Calculations on an O atom (bonded to 1 In, 1 Ga and 1 Zn at 1.84 to 2.07 Å) in non-crystalline In–Ga–Zn oxide with [In]:[Ga]:[Zn] = 1:2:1 (non-defective cell, melt-quench realization 6) with r²SCAN (remark: such values missed their lab check; a learned potential made the glass) yield a C_Q(¹⁷O) of 4.84 MHz and an asymmetry parameter η of the electric field gradient tensor of 0.19.